{"compound": "niobium disulfide", "space_group": "P6₃/mmc", "method": "DFT (LDA)", "average DOS within approximately ±0.2 eV of the Fermi level [states/eV per atom]": 0.852}
{"compound": "TiTaSi₄", "space_group": "Amm2", "method": "DFT-PBEsol", "average DOS within approximately ±0.2 eV of the Fermi level [states/eV per atom]": 0.428}
{"compound": "3R-tantalum disulfide", "space_group": "R3m", "system": "two-dimensional (2D) nanosheet, 1 monolayer", "method": "DFT-PBE", "average DOS within approximately ±0.2 eV of the Fermi level [states/eV per atom]": 0.732}
{"compound": "CsFe₂As₂", "space_group": "I4/mmm", "system": "(101) facet, 10.8 Å thick film", "method": "DFT-r2SCAN", "average DOS within approximately ±0.2 eV of the Fermi level [states/eV per atom]": 0.407, "near-EF spin polarization [%]": -0.79, "largest local spin magnetic moment μ_spin [μB]": 2.470}
{"compound": "In2BP2As", "space_group": "I-4m2", "system": "(100) surface, 5.7 Å film", "method": "DFT-PBEsol", "average DOS within approximately ±0.2 eV of the Fermi level [states/eV per atom]": 0.169}
{"compound": "molybdenum digermanide", "space_group": "Pnma", "system": "(001) facet, 12.8 Å thick film", "method": "DFT-PBEsol", "average DOS within approximately ±0.2 eV of the Fermi level [states/eV per atom]": 0.373}
{"compound": "PtTe", "space_group": "R-3m", "system": "(11-20) facet, 6.0 Å thick film", "method": "DFT (LDA)", "average DOS within approximately ±0.2 eV of the Fermi level [states/eV per atom]": 0.694}
{"compound": "WMoC", "space_group": "I-4m2", "system": "(100) facet, 8.6 Å thick film", "method": "DFT-r2SCAN", "average DOS within approximately ±0.2 eV of the Fermi level [states/eV per atom]": 0.545}
{"compound": "NiSnSb₂", "space_group": "R3m", "method": "DFT (LDA)", "average DOS within approximately ±0.2 eV of the Fermi level [states/eV per atom]": 0.614, "average vF [10⁵ m/s]": 5.809}
{"compound": "Hf₂NbN₃", "space_group": "Cmcm", "system": "(001) facet, 6.7 Å thick film", "method": "r2SCAN+rVV10", "average DOS within approximately ±0.2 eV of the Fermi level [states/eV per atom]": 0.413}
{"compound": "MnP-type palladium monosilicide", "system": "(010) facet, 6.9 Å thick film", "method": "DFT-r2SCAN", "average DOS within approximately ±0.2 eV of the Fermi level [states/eV per atom]": 0.391}
{"compound": "C16 Zr₂Ni", "method": "DFT (LDA)", "average DOS within approximately ±0.2 eV of the Fermi level [states/eV per atom]": 1.089}
{"compound": "Pt₂InAs", "space_group": "Pmn2₁", "system": "(100) facet, 3.7 Å thick film", "method": "DFT-PBEsol", "average DOS within approximately ±0.2 eV of the Fermi level [states/eV per atom]": 0.638}
{"compound": "tantalum digermanide", "space_group": "P6₂22", "method": "DFT-PBE", "average DOS within approximately ±0.2 eV of the Fermi level [states/eV per atom]": 0.380}
{"compound": "silver", "system": "(111) facet, 7.0 Å thick film", "method": "DFT-PBE", "average DOS within approximately ±0.2 eV of the Fermi level [states/eV per atom]": 0.297}
{"compound": "InC", "space_group": "P6₃/mmc", "system": "(0001) facet, 5.0 Å thick film", "method": "DFT-PBEsol", "average DOS within approximately ±0.2 eV of the Fermi level [states/eV per atom]": 0.710}
{"compound": "palladium", "system": "(110) facet, 6.8 Å thick film", "method": "DFT (LDA)", "average DOS within approximately ±0.2 eV of the Fermi level [states/eV per atom]": 2.272}
{"compound": "MnP-type WP", "space_group": "Pnma", "system": "(100) surface, 8.5 Å film", "method": "DFT-PBEsol", "average DOS within approximately ±0.2 eV of the Fermi level [states/eV per atom]": 0.546}
{"compound": "Sn₂SSe₂Te", "space_group": "Pm", "method": "DFT (LDA)", "average DOS within approximately ±0.2 eV of the Fermi level [states/eV per atom]": 0.128}
{"compound": "CuNi₃", "space_group": "Pm-3m", "system": "(111) facet, 10.1 Å thick film", "method": "DFT-PBEsol", "remark": "doubtful", "average DOS within approximately ±0.2 eV of the Fermi level [states/eV per atom]": 1.368, "near-EF spin polarization [%]": -61.87}
{"compound": "FeNiB₂", "space_group": "Pmn2₁", "system": "(010) facet, 15.3 Å thick film", "method": "DFT-PBEsol", "average DOS within approximately ±0.2 eV of the Fermi level [states/eV per atom]": 0.594}
{"compound": "iridium oxide", "system": "(100) slab, thickness ≈ 11 Å, Se substituted for the outermost O", "method": "DFT-PBEsol", "average DOS within approximately ±0.2 eV of the Fermi level [states/eV per atom]": 0.678}
{"compound": "FeCoNi₂B₂", "space_group": "Fmm2", "system": "(110) facet, 7.3 Å thick film", "method": "DFT-PBE", "average DOS within approximately ±0.2 eV of the Fermi level [states/eV per atom]": 0.850, "near-EF spin polarization [%]": -43.37, "largest local spin magnetic moment μ_spin [μB]": 2.655}
{"compound": "PtPdSi2", "space_group": "Pmn21", "system": "(100) surface, 3.5 Å film", "method": "DFT-PBEsol", "average DOS within approximately ±0.2 eV of the Fermi level [states/eV per atom]": 0.640}